Computed values

Crystal & Space group & Theory & Site-resolved magnetic moment (Mn) [μ_B] \\
\hline
Zr$_{4}$MnZn$_{3}$ & P4/mmm, #123 & r²SCAN & 3.40 \\